Calculated properties

compound, symmetry, case, theory, remark, result
As7Gd2Ni12, "P-6, #174", "substitutional Y on the Gd site (15-fold site), 1 in 4", r²SCAN, -, substitution energy E_sub -0.14 eV
Co7Ge3, "C2/m, #12", "(100) facet, 12.0 Å film", GGA-PBEsol, -, electron work function 4.78 eV
NbSn2, I4/mmm, "(001) surface, 9.3 Å film", HSE, -, density of electronic states g(E) within roughly 0.2 eV on either side of the Fermi level 0.437 states/eV per atom
AuSn, -, "thin film exposing the (110) face, about 15 Å thick, with Bi for the outermost Sn", HSE, -, calculated band gap 0.00 eV
Mg3Pd, "P6_3cm, #185", "neutral Mg vacancy (site 2 of 4), 24-atom cell, Pd-rich", GGA-PBEsol, -, defect formation energy 0.47 eV
IrSc3Te2Y3, "P31m, #157", "neutral Sc vacancy, 27-atom cell, from the pure elements", r²SCAN, -, defect formation energy 1.43 eV
Pd5Ag2Cu2Sn3, Imm2, -, r²SCAN, -, E_f -0.26 eV atom⁻¹
scandium aluminate perovskite, -, "substitutional Ru on the Al site, 1 in 8", r²SCAN, -, total magnetic moment per cell 1 μ_B; maximum local spin moment 0.688 μ_B
Ga4NP3, "Pmm2, #25", "substitutional Se on the P site (site 2 of 2), 1 in 12", GGA-PBEsol, -, density of electronic states g(E) within roughly 0.4 eV on either side of the Fermi level 0.100 states/eV per atom
Pd8SbP2, C2/m, "(100) surface, 7.1 Å film", r²SCAN, -, density of electronic states g(E) within roughly 0.2 eV on either side of the Fermi level 0.494 states/eV per atom
BaBiCu, "I4_1md, #109", "(110) facet, 8.3 Å film", HSE, doubtful: it includes the strain energy of another functional's geometry, surface energy σ 0.49 J/m^2
Pb2Cd2SnSe5, R-3m, "(100) surface, 10.7 Å film", GGA-PBEsol, doubtful: the gap is so narrow that the bands may be crossed or inverted, calculated direct band gap 0.230 eV